formula  space group  case  method  result
protactinium vanadium oxide PaVO5  Pbcm, no. 57  (031) face  r2SCAN+rVV10  surface energy 0.86 J/m²
strontium tin selenide Sr2SnSe4  Ama2, no. 40  (110) face  r2SCAN+rVV10  surface energy 0.43 J/m²
terbium iron germanide TbFe6Ge6  Immm, no. 71  -  r2SCAN meta-GGA  shear modulus 81 GPa; Young's modulus 200 GPa
Sc10Ge3As3  P-62m, no. 189  -  r2SCAN meta-GGA  density 4.69 g/cm³; energy above competing phases 3 meV/atom; cohesive energy 4.85 eV/atom; states at Fermi level 0.64 per eV per atom
rubidium telluride Rb2Te3  Pnma, no. 62  -  G0W0 from r2SCAN  theoretical least direct gap by G0W0, before the exciton 1.91 eV
Sc6As5Te  P63/mmc  -  r2SCAN meta-GGA  formation energy -1.58 eV per atom
InAsSe  Pnma  -  r2SCAN+rVV10  shear modulus 14 GPa; Young's modulus 35 GPa
ZnAlAsS  R3m  -  HSE06 hybrid DFT  theoretical band gap 2.22 eV